DFT results

| Crystal | Space group | System | Functional | Computed E_gap (HOMO-LUMO) [eV] |
|---|---|---|---|---|
| Sn₃Ge₃Se₅Te | #156 | neutral Se self-interstitial, supercell of 36 atoms | HSE06 | 0.070 |